Simulation summary

[r2SCAN ΔSCF on r2SCAN+rVV10 geometries] amorphous HfO2 surface at a coverage of 6.7 OH per nm², C atom (in a molecule with no bond to the surface; bonded to H and 2 C; one of 2 alike) of intact adsorbed pyrrole, coverage 0.84 per nm² (remark: not checked against measurements; one small patch, and a learned potential made the glass): core-level C 1s binding-energy shift (relative to C bonded to H and 2 C in gaseous pyrrole) = -0.81 eV, initial-state part of the C 1s shift (relative to C bonded to H and 2 C in gaseous pyrrole) = 0.51 eV, final-state (screening) part of the C 1s shift (relative to C bonded to H and 2 C in gaseous pyrrole) = -1.32 eV
[DD-PBE0 on HSE06 geometries] ZrSiO4 (space group I41/amd), Y on Zr's site next to a vacancy of O, charge 0, spin 1/2, about Cs symmetry, nucleus: O with 1 Si at 1.61 Å and 2 Zr at 2.15 to 2.30 Å, 1.61 Å from the atom with the most spin, mean of 2 alike (remark: this charge is never the stable one): isotropic ¹⁷O hyperfine coupling a = -31.3 MHz, axial ¹⁷O hyperfine coupling b (A∥ = a + 2b) = -9.61 MHz, quadrupole coupling eQVzz/h of ¹⁷O = -3.04 MHz, net spin on the atom (in its Voronoi cell) = 0.056 electrons
[r2SCAN+rVV10 on rescaled rev-vdW-DF2 geometries] O diffusion into the Si-terminated NiSi2(111) surface, the most weakly bound atom of an adsorbed layer of 5.9 O atoms/nm² (3 per cell), with the others left on the surface, from its most stable site on the surface to that up to 2.58 Å deep (remark: not checked against measurements; the layer reconstructs the surface, and other reconstructions may be lower; metastable, as a structure with a displaced host atom lies lower; the saddle leads to a state with a displaced host atom; not the effective barrier, as the route passes a lower minimum that would trap the atom): energy of the saddle point relative to the starting site (without zero-point energy) = 1.31 eV
[DFT-HSE06] As dangling bond (backed by two Ga and one As) with Se in place of the As near the interface of Al2O3 on As-terminated GaAs(001), 1.2 Å into the GaAs from interface 2, the lower As-terminated (001) face of GaAs against Al2O3 (remark: one site in one model; this method missed its lab check): isotropic As-75 hyperfine coupling of the atom with the most spin (charge state -1) = 525.4 MHz
[DFT-HSE06] wurtzite AlN, Co substituting for Al (Co_Al), charge -2, spin 1, about C1 symmetry, nucleus: Co with 4 N at 2.06 to 2.14 Å, part of the defect and with the most spin (remark: transition-metal guests' couplings missed their lab check; the orbital term is left out, and may be large): principal ⁵⁹Co hyperfine value (smallest in size) = -107 MHz, principal ⁵⁹Co hyperfine value (middle in size) = -129 MHz, principal ⁵⁹Co hyperfine value (largest in size) = -158 MHz, core-polarization part of the isotropic ⁵⁹Co hyperfine coupling = -239 MHz
[r2SCAN-D4//ωB97X-D3(BJ)] gas-phase dissociative electron attachment e⁻ + Ge(NH2)(dmamp) → Ge(NH2)⁻ + dmamp, dmamp: 1-dimethylamino-2-methyl-2-propoxo (remark: not checked against measurements): thermochemical threshold energy at 0 K = 3.44 eV
[harmonic transition-state theory on optB88-vdW//rev-vdW-DF2] reaction SiH4* + Cl* → SiH3* + HCl* on Ni-terminated δ-Ni2Si(100) (axes b < a < c) precovered with 5.7 Cl per nm², 1.05 nm² cell (remark: the same calculation in rev-vdW-DF2 missed its lab check on clean surfaces' barriers; the barrier may be too high, as the path starts above the reactants' lowest state): log10 of the forward rate constant in s⁻¹ (200 °C, per site at unit coverages) = -2.3, log10 of the forward rate constant in s⁻¹ (300 °C, per site at unit coverages) = 0.5, log10 of the forward rate constant in s⁻¹ (400 °C, per site at unit coverages) = 2.4
[DFT-HSE06] interstitial H in amorphous In-Hf oxide (In:Hf = 5:1), 155-atom sample no. 1, Fermi level at the conduction band minimum, against ½H2 (remark: a learned potential made the glass; not checked against measurements): formation energy at the most stable site (charge +1) = -1.14 eV, formation energy at the most stable site (charge -1, counting only the hydride at -1) = 1.01 eV, formation energy at the most stable site (charge -1, as a hydroxyl beside two trapped electrons) = 0.19 eV
[PBE0-D3(BJ)/SMD//B3LYP-D4] cleavage by H3PO4 jointly with H3O⁺ in water of the Si-O bond linking Si(CH3)3 and OSi(OH)3 in a cluster model of a silylated oxide or low-k film, 3 further explicit waters, etchant at 1 mol/L, its parts already together, direct path with no adduct (remark: this method missed its lab check): log10 of the Eyring rate per bond in s⁻¹ (25 °C, 1 mol/L of preassociated etchant) = -6.2
[PBEsol on HSE06 geometries] monoclinic ZrO2, vacancy–Ga defect pair (V_O–Ga_Zr), charge 0, spin 1/2, on the O site with 3 Zr at a mean 2.09 Å, about C1 symmetry, nucleus: Ga with 5 O at 1.91 to 2.10 Å, part of the defect, 4.29 Å from the atom with the most spin (remark: this charge is never the stable one): quadrupole coupling eQVzz/h of ⁶⁹Ga = 26.5 MHz, net spin on the atom (in its Voronoi cell) = 0.118 electrons
[r2SCAN+rVV10//rev-vdW-DF2] the reaction AlH3I* + ZrI3* → ZrHI3* + AlH2I* on Al-terminated D023-ZrAl3(110) (remark: the same calculation in rev-vdW-DF2 missed its lab check): activation barrier from the separately adsorbed reactants = 0.19 eV
[RPBE] grain boundary diffusion of Si in bcc Mo along the Σ3(112)[1-10] symmetric tilt boundary (remark: the same calculation in r2SCAN missed its lab check): segregation energy from its most stable site in bulk Mo (negative if bound) = -0.18 eV
[optB86b-vdW] a bilayer of GaSe-type Ga2SeTe (Te-Ga-Ga-Se from the bottom) on ZrSe2 midway between AbC AbbA and AbC BccB stacking, sites lettered from the bottom, anions in capitals, strained to a common lattice (remark: not checked against measurements; rough, as the gap is nearly or fully closed; sensitive to the choice of valence shells): energy relative to AbC AbbA stacking = 25.14 meV per unit cell, interlayer spacing between the facing atomic planes = 3.339 Å
[transition-state theory on ωB97M-V//r2SCAN+rVV10] amorphous SiO2 with 4.1 OH per nm², reaction O-H* + O-Mn(iPr-amd)* → (O)2Mn* + HiPr-amd (later ligand exchange; following O-H* + Mn(iPr-amd)2 → O-Mn(iPr-amd)* + HiPr-amd; the grafted Mn is bonded to one O and one OH of the surface; iPr-amd = N,N'-diisopropylacetamidinato), 1.45 nm² cell (remark: r2SCAN+rVV10 missed its lab check on barriers; a second program differs on some of this step's energies; one patch of a glass that a learned potential made; the products lie above the transition state): log10 of the rate constant of crossing the barrier in s⁻¹ (100 °C) = 10.4, log10 of the rate constant of crossing the barrier in s⁻¹ (200 °C) = 10.9, log10 of the rate constant of crossing the barrier in s⁻¹ (300 °C) = 11.2, log10 of the rate constant of crossing the barrier in s⁻¹ (400 °C) = 11.4
[HSE06 on r2SCAN geometries] amorphous In-Ga-Zn-O (In:Ga:Zn = 2:1:1), O atom (neighbours In at 2.05 Å (which has 5 O), In at 2.09 Å (6 O), In at 2.29 Å (4 O); 2.26 Å from the defect) at an O vacancy with one H 3.4 Å away (charge -1; as H on metal; the missing O was bonded to 3 In and 1 Zn; the metals nearest to the vacant site are Ga at 1.6 Å, In at 1.7 Å, In at 2.4 Å, Zn at 3.0 Å and In at 3.6 Å) (remark: such values missed their lab check; a learned potential made the glass; metals trap two of the electrons, and in HSE06 such forms are almost never as stable as charge +1): quadrupole coupling C_Q of ¹⁷O = 5.92 MHz, field-gradient asymmetry η = 0.62
[DFT-r2SCAN] diamond cubic Si (space group Fd-3m, #227), Ga–Bi defect pair (Ga_Si–Bi_Si), in its lowest form at each charge: relaxation volume (charge 0) = 17.9 Å³, slope of the formation energy with tensile biaxial strain in the (001) plane (charge 0) = -137 meV/%, slope of the formation energy with tensile strain under uniaxial stress along [110] (charge 0, minimum over orientations) = -65 meV/%, slope of the formation energy with tensile strain under uniaxial stress along [110] (charge 0, maximum over orientations) = -63 meV/%
[RPBE ΔSCF on r2SCAN+rVV10 geometries] bare cubic TaN(100), distorted, N atom (bonded to 2 C and Hf, and to Ta of the surface; N-C 1.47 to 1.49 Å, N-Hf 2.28 Å, N-surface Ta 2.32 Å; one of 2 alike) of intact adsorbed Hf(NEtMe)4, coverage 0.65 per nm² (remark: its lab check passed, but had no case like this; the thin slab distorts; the surface is metastable, as it has a lower form; the slab is probably too thin, so it may be 0.4 eV off; the hole is probably overscreened in this small cell): core-level N 1s binding energy (from the Fermi level, calibrated to one measured line) = 399.16 eV, core-level N 1s binding-energy shift (relative to the substrate's own line) = 0.71 eV
[HISS + one-dimensional multiphonon theory with HSE06 coupling] wurtzite GaN, Fe in an interstitial position (Fe_i), net spin 4 μB at charge +2 and 3 μB at charge +1 (remark: other routes probably dominate; depends on where the coupling is taken; such values missed their lab check badly, and real capture can be far faster): direct multiphonon capture cross-section at 300 K (electron capture at charge +2) = 9.3e-20 cm²
[r2SCAN+rVV10//rev-vdW-DF2] reaction Ir(hfac)(CO)2* → Ir(CO)2* + hfac* on Ir(111) precovered with 1.2 hfac per nm², 1.61 nm² cell, hfac: hexafluoroacetylacetonate (remark: the same calculation in rev-vdW-DF2 missed its lab check on clean surfaces' barriers; the barrier may be too high, as the path starts above the reactants' lowest state; DFT didn't follow the whole path): activation barrier from the adsorbed reactant = 1.02 eV, energy of the transition state relative to the gas-phase reactant = -2.49 eV
[r2SCAN on r2SCAN+rVV10 geometries] bare TiN(100), C atom (in C2H6N; bonded to 3 H and N; C-N 1.46 Å; one of 3 alike) of the adsorbed product of the step Hf(NMe2)3* → Hf(NMe2)2* + NMe2* (earlier: Hf(NMe2)4 dissociates at its bond to NMe2), coverage 0.86 per nm² (remark: the program warned about the relaxation's electronic state; the product may have lower forms): Bader charge of C (ground state) = 0.43 e, Bader charge of C (with the core hole, counting its charge) = -0.74 e, adsorbate's gain of Bader electrons with the core hole (which overstates the charge transfer) = 0.60, range of the initial-state C 1s shifts over the like atoms (highest less lowest) = 0.26 eV
[RPBE//rev-vdW-DF2] Ru(acac)2(CO)2 adsorbed on Ru(10-15) precovered with 8.9 H per nm², 1.69 nm² cell, acac: acetylacetonate (remark: the same calculation in rev-vdW-DF2 missed its lab check on clean surfaces): adsorption energy (negative if bound) = 0.90 eV
[DFT-HSE06] c-BN, vacancy–C defect pair (V_B–C_N), charge 0, spin 1, about C3v symmetry, nucleus: N with 4 B at 1.56 to 1.58 Å, 2.47 Å from the atom with the most spin, mean of 3 alike: net p spin on the atom (in its PAW sphere) = 0.026 electrons
[DD-PBE0 on HSE06 geometries] alpha-Al2O3 (space group R-3c, #167), Pd substituting for Al (Pd_Al), charge -1, spin 1, about C3 symmetry, nucleus: O with 4 Al at 1.82 to 2.01 Å, 4.22 Å from the atom with the most spin, mean of 3 alike: isotropic ¹⁷O hyperfine coupling a = -1.90 MHz, axial ¹⁷O hyperfine coupling b (A∥ = a + 2b) = -0.43 MHz, net spin on the atom (in its Voronoi cell) = 0.004 electrons
[r2SCAN+rVV10] NO adsorbed on hydroxylated bixbyite In2O3(111), with 3.4 bridging OH per nm², coverage 0.56 per nm², intact: net Bader charge on the adsorbate = -0.06 e, vacuum level shift on adsorption = 0.00 eV, magnitude of the adsorbate's Hirshfeld spin moment = 0.91 μB